Computed values

## clean (110) surface of tungsten, reaction HfCp(NMe2)3 → C11H22HfN3* + H* (by C-H scission; HfCp(NMe2)3 = (cyclopentadienyl)tris(dimethylamido)hafnium) at a full inhibitor layer of diethyl sulfide (bound by Et2S → C2H5S* + C2H5*; 2.7 per nm²), surface cell area 1.48 nm²
r2SCAN+rVV10 results
remark: the inhibitors move aside, over an unknown barrier
reacting C-H distance at the transition state: 1.72 Å
reacting H-W distance at the transition state: 1.85 Å
reacting C-W distance at the transition state: 2.66 Å

## clean (0001) surface of ruthenium, reaction Ru(tmm)(CO)3 → C7H5O3Ru* + H* (by C-H scission; Ru(tmm)(CO)3 = tricarbonyl(trimethylenemethane)ruthenium) at a full inhibitor layer of CF3COOH (bound by CF3COOH → C2O2F3* + ½ H2; 6.3 per nm²), less one molecule per cell,, surface cell area 1.57 nm²
r2SCAN+rVV10 results
remark: the inhibitors move aside, over an unknown barrier
reacting C-H distance at the transition state: 1.66 Å
reacting H-Ru distance at the transition state: 2.80 Å
reacting C-Ru distance at the transition state: 3.36 Å

## clean (110) surface of molybdenum, reaction Ru(EtCp)2 → C14H17Ru* + H* (by C-H scission; Ru(EtCp)2 = bis(ethylcyclopentadienyl)ruthenium) at a full inhibitor layer of ethanol (bound by EtOH → C2H5O* + ½ H2; 5.9 per nm²), surface cell area 1.54 nm²
r2SCAN+rVV10 results
remark: an unconfirmed saddle
reacting C-H distance at the transition state: 1.56 Å
reacting H-Mo distance at the transition state: 1.82 Å
reacting C-Mo distance at the transition state: 2.36 Å

## clean (111) surface of copper, reaction Hf(NMe2)4 → C8H23HfN4* + H* (by C-H scission; Hf(NMe2)4 = tetrakis(dimethylamido)hafnium) at a full inhibitor layer of diethyl sulfide (bound by Et2S → C4H9S* + ½ H2; 2.7 per nm²), surface cell area 1.48 nm²
r2SCAN+rVV10 results
remark: the inhibitors move aside, over an unknown barrier
reacting C-H distance at the transition state: 2.03 Å
reacting H-Cu distance at the transition state: 1.78 Å
reacting C-Cu distance at the transition state: 3.10 Å

## clean (0001) surface of cobalt, reaction Ru(tmm)(CO)3 → C7H5O3Ru* + H* (by C-H scission; Ru(tmm)(CO)3 = tricarbonyl(trimethylenemethane)ruthenium) at a full inhibitor layer of acetylacetone (enol) (bound by Hacac → C5H7O2* + ½ H2; 2.7 per nm²), surface cell area 1.47 nm²
r2SCAN+rVV10 results
remark: an unconfirmed saddle; the inhibitors move aside, over an unknown barrier
reacting C-H distance at the transition state: 1.64 Å
reacting H-Co distance at the transition state: 1.54 Å
reacting C-Co distance at the transition state: 2.10 Å